Computed values

1. Pnma IrGe(101) on Fm-3m GeTe(111): r²SCAN+rVV10 with HSE06 band edges (remark: this method failed a lab check: a barrier's change between two metals on one substrate) n-type SBH 0.08 eV, p-type SBH 0.20 eV
2. interface between Ir(111) and BaO-ended cubic perovskite-type BaSnO3(001): r²SCAN+rVV10 with HSE06 band edges (remark: the interface didn't stay intact) n-type SBH 0.15 eV
3. hexagonal Be(0001) contact to orthorhombic SrGa2Te4(010): r²SCAN+rVV10 with HSE06 band edges (remark: this method failed a lab check: a barrier's change between two metals on one substrate) n-type SBH 0.29 eV, p-type SBH 0.55 eV
4. Fd-3m YPt2(111) on R-3m KNdTe2(0001): r²SCAN+rVV10 with HSE06 band edges (remark: this method failed a lab check: a barrier's change between two metals on one substrate; 4f levels left out) n-type SBH 0.12 eV, p-type SBH 1.47 eV
5. CoSi2 contact on Si(100), with interfacial Mo: r²SCAN with HSE06 band edges (remark: this method failed its lab check) n-type SBH 0.61 eV, p-type SBH 0.51 eV
6. interface between Re(0001) and SiO2(0001) (quartz type): r²SCAN+rVV10 with HSE06 band edges n-type SBH 2.91 eV
7. face-centered cubic Pd(100) contact to orthorhombic AlInN2(010) [wurtzite (10-10)]: r²SCAN+rVV10 with HSE06 band edges (remark: this method failed a lab check: a barrier's change between two metals on one substrate) n-type SBH 1.18 eV, p-type SBH 1.33 eV
8. GaN covered by Si0.8Sr0.2O1.31N0.33: r²SCAN with hybrid band edges (remark: a learned potential made the glass; this method failed a lab check: barrier for electrons) ΔE_c (insulator relative to the semiconductor) 2.956 eV